{"formula": "amorphous Ga-Zn oxide (Ga:Zn = 1:1)", "case": "H atom (neighbours Zn at 1.59 Å (which has 3 O), Zn at 1.79 Å (4 O); nearest O at 2.40 and 2.75 Å) at interstitial H (charge -1; as H on metal; nearest metals Zn at 1.6 Å, Zn at 1.8 Å, Ga at 3.1 Å, Ga at 3.1 Å and Zn at 3.3 Å)", "xc": "HSE06 on r2SCAN geometries", "remark": "such values missed their lab check, which had only other elements; a learned potential made the glass; usually not the lowest form at this charge", "quadrupole coupling C_Q of ²H [MHz]": 0.063, "field-gradient asymmetry η": 0.50}
{"formula": "amorphous indium-gallium oxide (2:1 In:Ga)", "case": "H atom (neighbours In at 1.84 Å (which has 5 O), In at 1.98 Å (5 O); nearest O at 2.40 and 2.63 Å) at interstitial H (charge -1; as H on metal; nearest metals In at 1.8 Å, In at 2.0 Å, Ga at 2.7 Å, In at 3.5 Å and In at 3.6 Å)", "xc": "r2SCAN", "remark": "such values missed their lab check, which had only other elements; a learned potential made the glass; usually not the lowest form at this charge; includes a lasting rearrangement of the glass", "quadrupole coupling C_Q of ²H [MHz]": 0.041, "field-gradient asymmetry η": 0.56}
{"formula": "amorphous gallium-zinc oxide (2:1 Ga:Zn)", "case": "H atom (of a hydroxyl; nearest O at 0.975 and 1.93 Å; its O has Ga at 1.91 Å (which has 5 O), Zn at 1.94 Å (4 O)) at interstitial H (charge +1; as a hydroxyl; nearest metals Zn at 2.3 Å, Ga at 2.4 Å, Ga at 2.9 Å, Zn at 3.0 Å and Ga at 3.1 Å)", "xc": "HSE06 on r2SCAN geometries", "remark": "such values missed their lab check, which had only other elements; a learned potential made the glass; includes a lasting rearrangement of the glass", "quadrupole coupling C_Q of ²H [MHz]": 0.264, "field-gradient asymmetry η": 0.11}
{"formula": "amorphous indium-zinc oxide (2:1 In:Zn)", "case": "H atom (neighbours In at 1.85 Å (which has 4 O), In at 1.89 Å (5 O); nearest O at 2.62 and 2.68 Å; H at 2.26 Å) at an O vacancy holding two H (charge 0; as two H on metals; the missing O was bonded to 2 In and 2 Zn; nearest metals Zn at 2.1 Å, In at 2.3 Å, In at 2.5 Å, In at 3.0 Å and Zn at 3.3 Å)", "xc": "HSE06 on r2SCAN geometries", "remark": "such values missed their lab check, which had only other elements; a learned potential made the glass; includes a lasting rearrangement of the glass", "quadrupole coupling C_Q of ²H [MHz]": 0.055, "field-gradient asymmetry η": 0.50}